DFT results

When orthorhombic Sr3Ca4Sn3N2 (No. 65) is calculated with r2SCAN meta-GGA, the electronic density of states N(E_F) with SO coupling is 0.11 per eV per atom. When KUO2S (P4mm) is calculated with r2SCAN meta-GGA, the m_e* is 5.80 m_0. We ran r2SCAN meta-GGA on orthorhombic MgPd4In (No. 65) and found that its ρλ along the worst axis is 11.8 ×10⁻¹⁶ Ω m². Measurements on GaSe (P63/mmc) find a Debye temperature of 190 K (hexagonal, 0 K). We ran r2SCAN+rVV10 on 2H beta-gallium monoselenide and found that its bulk-to-shear modulus ratio is 1.61, its v_l is 3.41 km s⁻¹, its speed of sound (transverse waves) is 1.99 km s⁻¹, its average sound speed v_avg is 2.21 km s⁻¹, its Debye temp. is 226 K and its minimum lattice thermal conductivity is 0.49 W/mK.